Calculated properties

Calculations on Ba2Mg2SnN4 (Ibam) with HSE06 yield a computed direct band gap of 2.69 eV.
Calculations on Sr2PdTiO6 (P-62c) with HSE06 yield a computed direct band gap of 3.42 eV.
Calculations on K2Zn(CO3)2 (C2/m) with r²SCAN yield a computed direct band gap of 3.90 eV.
With HSE06+D3, we obtain for C6H4O4N4 (P-1) a computed direct band gap of 2.66 eV, a crystal density of 1.86 g/cm^3 and a ΔE vs. competing phases of 88 meV atom⁻¹.
Calculations on NaMg3SiAs (P4/nmm) with HSE06 yield a computed direct band gap of 1.10 eV, a crystal density of 2.48 g/cm^3 and a ΔE vs. competing phases of 0 meV atom⁻¹.
Calculations on K3AuSe2 (R-3c) with r2SCAN+rVV10 yield a computed direct band gap of 2.64 eV.
With HSE06, we obtain for KBi(SO4)2 (P-3) a computed direct band gap of 5.90 eV and a computed electronic band gap Eg with SOC included of 4.65 eV.
Calculations on TlPbSCl (Cmcm) with HSE06 yield a computed direct band gap of 1.75 eV.
Calculations on lithium aluminum tetrafluoride (Cmc21) with HSE06 yield a computed direct band gap of 9.72 eV.
With HSE06, we obtain for scheelite-type lutetium orthophosphate a computed direct band gap of 7.91 eV. In experiments on LuPO4 (I41/amd), the band gap is 8.27 eV (approximate value).
With r2SCAN+rVV10, we obtain for Rb2Mo2O7 (Ama2) a computed direct band gap of 3.79 eV.
Calculations on ScInOCl2 (Cmcm) with HSE06 yield a computed direct band gap of 3.29 eV.
Calculations on Ba2CdWO6 (I4/m) with HSE06 yield a computed direct band gap of 4.84 eV, a crystal density of 7.61 g/cm^3 and a ΔE vs. competing phases of -29 meV atom⁻¹.
Calculations on β-mercury(II) iodate with r²SCAN yield a computed direct band gap of 3.27 eV.
With HSE06, we obtain for RbCrSCl (P4/nmm) a computed direct band gap of 2.10 eV.
With r²SCAN, we obtain for silver(I) iodide (P63/mmc) a computed direct band gap of 1.55 eV. As measured, AgI (wurtzite, P63mc) has a band gap of 2.8 eV (300 K).
Calculations on CsZnPS4 (I-4) with HSE06 yield a computed direct band gap of 4.22 eV.